Simulation summary

GAM gives monoclinic HfAu4Cd in #12 a ΔEf of -0.2 eV atom⁻¹.